First-principles data

Within r2SCAN meta-GGA, copper substituted for aluminum at the coincidence interface of RuAl(110) and oxygen-terminated alpha-quartz SiO₂(0001) (solute on the most open Al site, one per 1.26 nm², 10:6 cell match, 0° rotation, SiO₂ strain 1.1% and -1%) (remark: not checked against measurements; an idealized interface, with no sites tried inside the SiO2; the partner has distorted; may not be fully relaxed; the host has moments that may be an artifact; the interface was relaxed in a higher electronic state) is found to have an energy change on moving the solute from a substitutional site in bulk RuAl to the segregation site of -0.09 eV.